PBEsol ΔSCF on r2SCAN+rVV10 geometries gives a surface In atom (bonded to 3 P, and to Ru of the adsorbate; 0.2 Å below the adsorbate-free surface's top heavy atom) beside reacted RuO4 (split into O3Ru (on In and P) and O (on In and P)) on clean InP(110) (adsorption density 0.68 nm⁻²) (remark: its lab check passed, but had no case like this; its calibration, in a metal, may not carry over; other products may be lower) an EB(In 3d5/2) (adsorbate-free surface E_vac = 0, calibrated to one experimental line) of 448.68 eV.

HSE06 ΔSCF on r2SCAN+rVV10 geometries predicts that an In atom (bonded to 3 Cl, and to 3 O of the surface) of intact adsorbed InCl3 on bare α-Al2O3(0001) (coverage 0.73 per nm²) (remark: its lab check passed, but had no case like this; its calibration, in a metal, may not carry over) has an EB(In 3d5/2) (adsorbate-free surface E_vac = 0, calibrated to one experimental line) of 451.28 eV.

PBEsol ΔSCF on r2SCAN+rVV10 geometries predicts that an In atom (in C2H6In; bonded to 2 C, and to Ge of the surface) of the adsorbed product of the step Ge-H* + InMe3 → Ge-InMe2* + CH4 on Ge(100)-(2×1):H with H–Ge–Ge–H dimers (adsorption density 0.78 nm⁻²) (remark: its lab check passed, but had no case like this; its calibration, in a metal, may not carry over; the product may have lower forms) has an EB(In 3d5/2) (adsorbate-free surface E_vac = 0, calibrated to one experimental line) of 449.11 eV.

PBEsol ΔSCF on r2SCAN+rVV10 geometries predicts that a surface In atom (bonded to 3 As, and to 2 F of the adsorbate; 2.4 Å below the adsorbate-free surface's top heavy atom) beside reacted ClF3 (split into Cl (on As and In), F (on Ga), F (on In) and F (on Ga and In)) on clean In0.5Ga0.5As(110) (adsorption density 0.69 nm⁻²) (remark: its lab check passed, but had no case like this; the alloy is an ordered stand-in; its calibration, in a metal, may not carry over; other products may be lower) has an EB(In 3d5/2) (adsorbate-free surface E_vac = 0, calibrated to one experimental line) of 449.06 eV.

HSE06 ΔSCF on r2SCAN+rVV10 geometries gives a surface In atom (bonded to 5 O, and to N of the adsorbate; 1.1 Å below the adsorbate-free surface's top heavy atom; one of 2 alike) beside the adsorbed product of the step O-H* + Ti(NMe2)4 → O-Ti(NMe2)3* + HNMe2 on hydroxylated bixbyite In2O3(111) surface with 3.4 bridging OH groups per nm² (adsorption density 0.56 nm⁻²) (remark: its lab check passed, but had no case like this; its calibration, in a metal, may not carry over; the product may have lower forms) an EB(In 3d5/2) (adsorbate-free surface E_vac = 0, calibrated to one experimental line) of 448.13 eV.